{"compound": "cinnabar-type HgSe", "system": "Sn on the Se site (SnSe), site fraction 1/12", "method": "HSE06+D3(BJ)", "remark": "doubtful: it includes the strain energy of another functional's geometry", "substitution energy E_sub [eV]": 1.8}
{"compound": "K2NiF4-type Ca2SiO4", "system": "Pd on the Ca site (PdCa), site fraction 1/10", "method": "DFT-PBEsol", "substitution energy E_sub [eV]": 7.7}
{"compound": "Ta4Mo2RuCo", "space_group": "R-3m", "system": "Ti on the Mo site (TiMo), site fraction 1/8", "method": "DFT-HSE06", "substitution energy E_sub [eV]": 1.0}
{"compound": "MgTiF6", "space_group": "Fm-3m", "system": "Ca on the Mg site (CaMg), site fraction 1/8", "method": "r2SCAN+D3(BJ)-ATM", "substitution energy E_sub [eV]": -1.3}
{"compound": "V4SiSb2", "space_group": "C2/c", "system": "Ge substituting for Si, 1 in 4", "method": "optB88-vdW", "remark": "doubtful: it includes the strain energy of another functional's geometry", "substitution energy E_sub [eV]": 1.0}
{"compound": "CoPd2Ni", "space_group": "Cmmm", "system": "Pt substituting for Ni, 1 in 8", "method": "DFT-PBEsol", "substitution energy E_sub [eV]": -0.1}
{"compound": "LaZr2CrN4", "space_group": "P21/m", "system": "P on the N site (PN) (next to 1 Cr), site fraction 1/16", "method": "DFT-PBEsol", "substitution energy E_sub [eV]": 2.3}
{"compound": "TiNb3", "space_group": "P4/mmm", "system": "Zr on the Ti site (ZrTi), site fraction 1/8", "method": "MACE-MPA-0 (machine-learned potential)", "substitution energy E_sub [eV]": 0.2}